Calculated properties

According to r2SCAN+rVV10, a gain peak (mostly the B-O stretch of O bonded to B and Si) in the infrared difference spectrum (after less before, reacting groups only, field normal to the surface, 20 cm-1 line width) of the step B-O-H* + HfCl4 → B-O-HfCl3* + HCl (earlier: BCl3 binds at O-H and loses Cl as HCl, then H2O replaces the grafted group's Cl with OH, releasing HCl (twice)) on α-cristobalite SiO2(101) with 4.9 single silanols per nm² (1.6 nm² cell) (remark: such values missed their lab check in r2SCAN+rVV10; the product may have lower forms) has a vibrational frequency in the harmonic approximation of 1466 cm^-1.